{"formula": "tetragonal Ba₃BeN₂O", "sg": "P4/mmm", "xc": "B3LYP", "calculated energy gap [eV]": 1.91}
{"formula": "orthorhombic Cd₂PtO₄", "sg": "Pbam", "xc": "r²SCAN+rVV10", "remark": "doubtful: it includes the strain energy of another functional's geometry", "formation enthalpy [eV atom⁻¹]": -1.11}
{"formula": "CuAu-ordered Ga₀.₅Al₀.₅N", "case": "under 5 GPa pressure", "xc": "AM05", "calculated E_g^dir [eV]": 2.996}
{"formula": "monoclinic ordered Mg₀.₅Hg₀.₅Te", "sg": "Cm", "xc": "TASK", "CBM effective mass [mₑ]": 0.18}
{"formula": "monoclinic ordered BaSe₀.₂S₀.₆Te₀.₂", "sg": "Cm", "xc": "DFT (r2SCAN)", "calculated density [g/cc]": 4.559, "average nearest-neighbor distance [angstrom]": 3.201, "cell length a [angstrom]": 14.72, "b lattice parameter [angstrom]": 6.634, "lattice parameter c [angstrom]": 10.42, "interaxial angle β in the conventional cell [degrees]": 134.9}
{"formula": "tetragonal MnFe₅P", "sg": "P4/mmm", "xc": "hybrid DFT (HSE06)", "remark": "doubtful: the cell isn't fully relaxed", "formation enthalpy [eV atom⁻¹]": -0.01}
{"formula": "tetragonal Ca₃Sc₂O₇", "sg": "I4/mmm", "xc": "DFT (r2SCAN)", "mean atomic volume [Å^3/atom]": 13.5}
{"formula": "orthorhombic ordered KNa₀.₂₅Li₀.₇₅S₀.₅Se₀.₅", "sg": "Fmm2", "xc": "DFT (r2SCAN)", "mean atomic volume [Å^3/atom]": 24.1}
{"formula": "trigonal TaSnSSe₃", "sg": "P3m1", "xc": "HSE06+D3(BJ)", "formation enthalpy [eV atom⁻¹]": -0.68}
{"formula": "tetragonal Ba₂HfS₂Se₂", "sg": "I4/mmm", "xc": "TASK", "remark": "doubtful", "CBM effective mass [mₑ]": 0.30}
{"formula": "rhombohedral BeCd₃Te₃Se", "sg": "R3m", "xc": "DFT (LDA)", "remark": "doubtful", "mean clamped-ion dielectric constant": 8.860, "static refractive index n(0) averaged over directions": 2.977}
{"formula": "tetragonal ordered WTaSi₃.₅Ge₀.₅", "sg": "I4mm", "xc": "hybrid DFT (HSE06)", "formation enthalpy [eV atom⁻¹]": -0.36}
{"formula": "tetragonal Na₂Ba₂BiSb", "sg": "P4̄m2", "xc": "PBE0", "calculated energy gap [eV]": 2.11}
{"formula": "tetragonal LaNb₂Ru₃", "sg": "P4/mmm", "xc": "DFT (r2SCAN)", "formation enthalpy [eV atom⁻¹]": -0.28}
{"formula": "Heusler TiFe2Sn", "sg": "Fm-3m", "xc": "DFT (PBEsol)", "remark": "without LO-TO splitting", "ω_max(Γ) [cm^-1]": 272}
{"formula": "BaZnGe", "sg": "P63/mmc", "case": "+0.8% biaxial strain in the (0001) plane", "xc": "r²SCAN+SOC", "density of states within about 0.2 eV of the Fermi energy [states/eV per atom]": 0.169}
{"formula": "hexagonal Sr₂PtAl₂Ga", "sg": "P6̄m2", "xc": "MACE-MPA-0 (machine-learned potential)", "formation enthalpy [eV atom⁻¹]": -0.59}
{"formula": "rhombohedral TaNbMoP₃", "sg": "R3", "xc": "hybrid DFT (HSE06)", "wavenumber of the lowest-lying optical phonon at the Brillouin zone centre (negative if imaginary) [cm^-1]": 175.1}
{"formula": "tetragonal BaSnTe₂", "sg": "P4/mmm", "xc": "DFT (PBEsol)", "bulk modulus K [GPa]": 37}
{"formula": "orthorhombic YSc₄GaN₆", "sg": "Pmmm", "xc": "HISS", "calculated E_g^dir [eV]": 1.914}
{"formula": "tetragonal Fe₂Pd₃Zn", "sg": "P4/mmm", "xc": "DFT (PBEsol)", "C13 [GPa]": 149.6, "C33 [GPa]": 253.5, "C44 [GPa]": 106.1, "largest local magnetic moment (spin contribution) [Bohr magnetons]": 2.991, "ν (Hill average)": 0.309, "speed of sound (longitudinal, polycrystalline) [km s⁻¹]": 5.324}
{"formula": "orthorhombic AgAl₃", "sg": "Pmmm", "case": "in the unit cell of NiAl₃", "xc": "DFT (r2SCAN)", "remark": "doubtful: two programs disagree under PBEsol", "average electron speed at the Fermi level [10⁵ m/s]": 10.80}
{"formula": "monoclinic ordered AgAlS₀.₅Se₁.₅", "sg": "C2", "case": "under uniaxial strain of +3.6% in the [100] direction", "xc": "DFT (PBEsol)", "remark": "doubtful", "static relative permittivity": 9.5}
{"formula": "orthorhombic ordered In₀.₂₅Ga₀.₅Al₀.₂₅", "sg": "Pmmm", "xc": "SevenNet-l3i5 (machine-learned potential)", "remark": "doubtful: it relaxed to a cell whose proportions differ from the given one's by over 8%", "Voigt–Reuss–Hill shear modulus [GPa]": 6.16, "Hill-averaged Young's modulus [GPa]": 17.73, "ν (Hill average)": 0.440, "speed of sound (longitudinal, polycrystalline) [km s⁻¹]": 3.194, "speed of sound (shear waves, polycrystal) [km s⁻¹]": 1.044, "elastic Debye temperature θ_D [K]": 128.9}